Simulation summary

* hydroxylated monoclinic ZrO2(-111), with 4.5 bridging OH per nm², surface Zr atom (bonded to 6 O, and to O of the adsorbate; 1.2 Å below the adsorbate-free surface's top heavy atom) beside intact adsorbed SiMe3(OMe), coverage 0.75 per nm²: r2SCAN ΔSCF on r2SCAN+rVV10 geometries (remark: its lab check passed, but had no case like this; a bond of the surface opens; less sure for a transition metal in a compound) Zr 3d5/2 chemical shift referenced to the substrate's own Zr 3d5/2 line 0.35 eV, initial-state Zr 3d5/2 chemical shift referenced to the substrate signal 0.29 eV, final-state (screening) contribution to the Zr 3d5/2 binding energy shift from the substrate line 0.06 eV